Simulation summary

[DFT (r2SCAN)] Sc4Pd15Bi in P4/mmm: computed band-gap energy = 0.0 eV
[hybrid DFT (HSE06)] Na2Y2SnS6 in C2/m: computed band-gap energy = 2.4 eV